formula & symmetry & case & functional & remark & result \\
\hline
Mo adatom on a free-standing 1H-WS$_{2}$ monolayer with two neighbouring V_S2 column vacancies, top and bottom S missing in each & - & as adsorbed & r²SCAN+rVV10 & - & Mo Bader charge 0.38 e; Hirshfeld moment on Mo 0.00 μ_B; net spin magnetization 0 μ_B; closest Mo–W distance 2.44 Å; closest Mo–S distance 2.54 Å \\
clean (110) surface of molybdenum & - & surface Mo atom (bonded to 10 Mo, and to N of the adsorbate; 0.1 Å above the adsorbate-free surface's top heavy atom; one of 2 alike) beside the adsorbed product of the step SiMe3* → SiMe2* + Me* (earlier: SiMe3(NMe2) dissociates at its bond to NMe2), surface coverage 0.89 nm⁻² & r²SCAN on r²SCAN+rVV10 geometries & the product may have lower forms & ground-state q$_{Bader}$(Mo) 0.26 e; final-state Bader charge of Mo, including the core-hole charge -0.18 e \\
interstitial Mo in amorphous SiBCN containing 8% H & - & net charge 0, mean of the cells & r²SCAN & the glass is a bond-switching model; the guest binds to a flaw of the glass in some cells & Mo Bader charge, initial configuration of migration 1.25 e; N↑ − N↓ in the initial state of migration 0 μ_B; distance between Mo and the closest neighboring atom in the initial configuration for migration 2.01 Å; strain energy of the amorphous host at the initial state of the hop 3.40 eV \\
interstitial Mo in amorphous GeSe$_{2}$ & - & q = +3, average of the lowest-energy sites of the cells & r²SCAN & a learned potential made the glass; the guest binds to a flaw of the glass in some cells; charge or spin leaves the guest in some cells & Mo Bader charge 1.28 e; net spin magnetization 1 μ_B \\
Mo on Ru's site in amorphous Ru70Ta30 & - & mean over sites & r²SCAN & a learned potential made the glass & Mo Bader charge 0.43 e; volume of the Bader basin of Mo 13.9 Å3; on-site magnetic moment of Mo 0.0 μ_B; nearest-neighbor distance of Mo 2.48 Å \\
hydroxylated (001) face of anatase-phase TiO$_{2}$ bearing 4.7 terminal OH groups per square nanometer & - & Mo atom (in ClMoO2; bonded to 2 O and Cl, and to 2 O of the surface) of the adsorbed product of the step O-H* + MoO2Cl2 → O-MoO2Cl* + HCl, surface coverage 0.78 nm⁻² & r²SCAN on r²SCAN+rVV10 geometries & the real surface's full reconstruction is left out; the product may have lower forms; less sure, as electrons probably drifted into a level that the hole pulls down & final-state Bader charge of Mo, including the core-hole charge 2.32 e; change in adsorbate Bader electron population from the ground state to the core-hole state (overestimates electron transfer) 0.57 \\
an extra Mo atom in amorphous Ta2N & - & relaxed from the largest voids, mean over sites & r²SCAN & a learned potential made the glass & atoms-in-molecules (AIM) charge on Mo in its relaxed site 0.10 e; V$_{Bader}$(Mo) at the energy minimum 16.1 Å3; magnetic moment of Mo at rest (not at a saddle point) 0.0 μ_B; nearest-neighbor distance of Mo in the relaxed structure 2.13 Å \\
an extra Mo atom in amorphous SiOCN with 11% H & - & charge +2, mean over cells' lowest sites & r²SCAN & the glass is a bond-switching model & Mo Bader charge 1.59 e; net spin magnetization 4 μ_B \\
trigonal Nb$_{2}$N & P-31m, trigonal & Mo$_\text{i}$ migration & r²SCAN & - & Bader charge on Mo at the saddle point -0.34 e; μ(Mo) at the transition state 0.0 μ_B; transition-state relaxation volume 21.7 Å3; shortest Mo–N separation in the transition-state geometry 2.10 Å; shortest Mo–Nb separation in the transition-state geometry 2.21 Å \\
α-cristobalite SiO2(101) with 4.9 single silanols per nm² & - & Mo atom (in Cl2HMoO2; bonded to 2 O and 2 Cl, and to O of the surface) of the adsorbed product of the step O-MoOCl3* + H2O → O-MoOCl2(OH)* + HCl (earlier: MoOCl4 binds at O-H and loses Cl as HCl), coverage 0.61 per nm² & r²SCAN on r²SCAN+rVV10 geometries & the product may have lower forms & ground-state q$_{Bader}$(Mo) 2.64 e \\
amorphous InGaZnO4 with 6.9 OH per nm² & - & Mo atom (in ClMoO2; bonded to 2 O and Cl, and to 2 O of the surface) of the adsorbed product of the step O-H* + MoO2Cl2 → O-MoO2Cl* + HCl, coverage 0.86 per nm² & r²SCAN on r²SCAN+rVV10 geometries & one small patch, and a learned potential made the glass; the surface is metastable, as it has a lower form; the product may have lower forms; less sure, as electrons probably drifted into a level that the hole pulls down & final-state Bader charge of Mo, including the core-hole charge 2.29 e; change in adsorbate Bader electron population from the ground state to the core-hole state (overestimates electron transfer) 0.63 \\
HfO$_{2}$(-111) (monoclinic, hydroxylated, 2.3 terminal OH nm⁻² + 2.3 bridging OH nm⁻²) & - & Mo atom (in F4HMoO; bonded to 4 F and O, and to 2 O of the surface) of the adsorbed product of the step O-MoF5* + H2O → O-MoF4(OH)* + HF (earlier: MoF6 binds at O-H and loses F as HF), surface coverage 0.76 nm⁻² & r²SCAN on r²SCAN+rVV10 geometries & the product may have lower forms; less sure, as electrons probably drifted into a level that the hole pulls down & final-state Bader charge of Mo, including the core-hole charge 2.61 e; change in adsorbate Bader electron population from the ground state to the core-hole state (overestimates electron transfer) 0.79 \\
amorphous Al$_{2}$O$_{3}$ layer between (110)-oriented molybdenum electrodes with an additional 6.2 oxygen atoms per square nanometre & - & added Mo atom (bonded to 4 O at 2.03 to 2.17 Å and 2 Mo at 2.52 to 2.97 Å; 1.9 Å into the amorphous Al2O3 from the electrode's outer plane) at Mo on Al's site (1.9 Å into the amorphous Al2O3 from the electrode's outer plane) in a stack & r²SCAN & one small model of the interface; the stack has a lower, rebuilt form; includes a wider rearrangement of the stack & q$_{Bader}$(Mo) in the ground state 1.27 e; electron accumulation on the atom upon its core ionization, counted over bands within approx. 1 eV of the Fermi level 0.44 \\
extra molybdenum atom in organosilicate glass (SiCOH) with one methyl group per three Si & - & net charge +1, mean of the cells & r²SCAN & the glass is a bond-switching model & Bader charge of Mo at the migration saddle point 0.90 e; net spin moment at the migration saddle point 5 μ_B; shortest interatomic distance to Mo at the migration transition state 2.31 Å; network deformation energy of the glass in the activated state of the diffusion hop 0.46 eV \\
Ir(111)-(2×2)-O (θ = 1/4, fcc sites) & - & Mo atom (bonded to 6 F, and to O of the surface) of intact adsorbed MoF6, surface coverage 0.98 nm⁻² & r²SCAN on r²SCAN+rVV10 geometries & partly dissociated, with a bond stretched by over 18%; a bond of the surface opens & ground-state q$_{Bader}$(Mo) 3.03 e; final-state Bader charge of Mo, including the core-hole charge 2.64 e; change in adsorbate Bader electron population from the ground state to the core-hole state (overestimates electron transfer) 1.08 \\
interstitial Mo in amorphous Zn$_{2}$SiO$_{4}$ & - & net charge +3, mean of the cells & r²SCAN & a learned potential made the glass & Mo Bader charge, initial configuration of migration 1.98 e; N↑ − N↓ in the initial state of migration 3 μ_B; distance between Mo and the closest neighboring atom in the initial configuration for migration 2.07 Å; strain energy of the amorphous host at the initial state of the hop 5.54 eV \\
cubic AlNi & Pm-3m, cubic & Mo substituting for Al & r²SCAN & - & net Bader charge of molybdenum 0.45 e; atomic magnetic moment of molybdenum 0.0 μ_B; trace of the relaxation volume tensor 4.8 Å3; nearest Mo–Ni separation 2.49 Å; nearest Mo–Al separation 2.88 Å \\
interstitial Mo in amorphous HfSiO$_{4}$ & - & q = +1, average of the lowest-energy sites of the cells & r²SCAN & a learned potential made the glass & Mo Bader charge 1.17 e; net spin magnetization 3.7 μ_B \\
alpha-Al$_{2}$O$_{3}$ & - & Mo substituting for Al, charge +3, atom: Mo with 6 O at 1.83 to 1.99 Å, part of the defect & r²SCAN & - & Mo Bader charge q (ground state) 2.85 e \\
2H-MoS$_{2}$ & - & complex formed by a vacancy on the S sublattice and C substituting for S, 2H polytype, experimental lattice constants, charge state 0 & r²SCAN & - & average partial charge from Bader analysis of 3 molybdenum atoms 1.9 Å away from the defect center 1.30 e; average partial charge from Bader analysis of 6 sulfur atoms 3.3 Å away from the defect center -0.66 e; average partial charge from Bader analysis of 6 sulfur atoms 3.7 Å away from the defect center -0.62 e \\
an extra Mo atom in amorphous Si4O5N2 & - & charge 0, mean over cells & r²SCAN & a learned potential made the glass & Bader charge of Mo at the migration saddle point 0.90 e; net spin moment at the migration saddle point 4 μ_B; shortest interatomic distance to Mo at the migration transition state 2.21 Å; network deformation energy of the glass in the activated state of the diffusion hop 3.28 eV \\
β-Si3N4(0001) with 6.0 NH2 and 6.0 NH per nm² & - & Mo atom (in F4H3MoN2; bonded to 4 F and N, and to N of the surface) of the adsorbed product of the step N-MoF5* + N2H4 → N-MoF4(NHNH2)* + HF (earlier: MoF6 binds at N-H and loses F as HF), coverage 0.67 per nm² & r²SCAN on r²SCAN+rVV10 geometries & the product may have lower forms; less sure, as electrons probably drifted into a level that the hole pulls down & final-state Bader charge of Mo, including the core-hole charge 2.37 e; change in adsorbate Bader electron population from the ground state to the core-hole state (overestimates electron transfer) 0.62 \\
orthorhombic NiSi & Pnma, orthorhombic & Mo diffusing by the vacancy mechanism, at a Ni lattice site with a paired Ni vacancy, cell axes ordered b < a < c & r²SCAN & - & Bader charge on Mo at the saddle point 0.28 e; μ(Mo) at the transition state 0.0 μ_B; transition-state relaxation volume 2.6 Å3; shortest Mo–Si separation in the transition-state geometry 2.34 Å; shortest Mo–Ni separation in the transition-state geometry 2.79 Å \\
one molybdenum atom on free-standing monolayer 1H-MoS$_{2}$ with oxygen in place of one sulfur of the upper face & - & adatom site after deposition from below & r²SCAN+rVV10 & - & Mo Bader charge 0.92 e; Hirshfeld moment on Mo 2.89 μ_B; net spin magnetization 4 μ_B; closest Mo–S distance 2.27 Å; smallest Mo···Mo distance 2.82 Å \\
bare Cu(111) & - & Mo atom (in ClMoO2; bonded to 2 O and Cl, and to Cu of the surface) of the adsorbed product of the step MoO2Cl2 → MoO2Cl* + Cl*, coverage 1.14 per nm² & r²SCAN on r²SCAN+rVV10 geometries & the product may have lower forms & ground-state q$_{Bader}$(Mo) 1.91 e; final-state Bader charge of Mo, including the core-hole charge 1.46 e; change in adsorbate Bader electron population from the ground state to the core-hole state (overestimates electron transfer) 1.19 \\
Mo on Ni's site in amorphous Ni55W45 & - & mean over sites & r²SCAN & a learned potential made the glass & Mo Bader charge 0.31 e; volume of the Bader basin of Mo 13.8 Å3; on-site magnetic moment of Mo 0.0 μ_B; nearest-neighbor distance of Mo 2.43 Å \\
2H-WSe$_{2}$ & - & complex formed by a vacancy on the Se sublattice and Mo substituting for W, 2H polytype, at the measured lattice, charge 0, atom: Mo with 5 Se at 2.49 to 2.53 Å and 2 W at 3.09 Å, part of the defect & r²SCAN & - & Mo Bader charge q (ground state) 0.88 e \\
tetragonal Ta$_{4}$N$_{3}$ & I4/mmm, tetragonal & Mo substituting for Ta, ordered alloy, lowest-energy inequivalent site & r²SCAN & - & net Bader charge of molybdenum 0.79 e; atomic magnetic moment of molybdenum 0.0 μ_B; trace of the relaxation volume tensor -1.8 Å3; nearest Mo–N separation 2.14 Å \\
hexagonal ZrB$_{2}$ & P6/mmm, hexagonal & Mo diffusing by the vacancy mechanism, on the Zr sublattice, in a pair with one Zr vacancy & r²SCAN & - & Bader charge on Mo in the most stable configuration 0.91 e; m_Mo, lowest-energy state 0.0 μ_B; ground-state relaxation volume -9.6 Å3; closest Mo-B contact in the lowest-energy structure 2.51 Å; closest Mo-Zr contact in the lowest-energy structure 3.15 Å \\
clean (111) surface of aluminum & - & Mo atom (in ClMoO2; bonded to 2 O and Cl, and to Al of the surface) of the adsorbed product of the step MoO2Cl2 → MoO2Cl* + Cl*, surface coverage 0.91 nm⁻² & r²SCAN on r²SCAN+rVV10 geometries & not fully relaxed in its magnetic state; the product may have lower forms & ground-state q$_{Bader}$(Mo) 0.77 e; final-state Bader charge of Mo, including the core-hole charge 0.46 e; change in adsorbate Bader electron population from the ground state to the core-hole state (overestimates electron transfer) 1.09 \\
hexagonal TiB$_{2}$ & P6/mmm, hexagonal & Mo$_\text{i}$ migration & r²SCAN & - & Bader charge on Mo in the most stable configuration 0.86 e; m_Mo, lowest-energy state 0.0 μ_B; ground-state relaxation volume 20.8 Å3; closest Mo-B contact in the lowest-energy structure 2.32 Å; closest Mo-Ti contact in the lowest-energy structure 2.45 Å \\
TiN(111) covered by 2/3 ML O + 1/3 ML OH, both on the N sites that continue the bulk lattice & - & Mo atom (bonded to O and 4 Cl) of intact adsorbed MoOCl4, surface coverage 1.08 nm⁻² & r²SCAN on r²SCAN+rVV10 geometries & an idealized termination; a bond of the surface opens & ground-state q$_{Bader}$(Mo) 1.79 e; final-state Bader charge of Mo, including the core-hole charge 1.47 e; local spin moment m$_{s}$(Mo) in the ground state 1.02 μ_B; Mo local magnetic moment (spin part, with core hole) 1.70 μ_B; change in adsorbate Bader electron population from the ground state to the core-hole state (overestimates electron transfer) 1.09 \\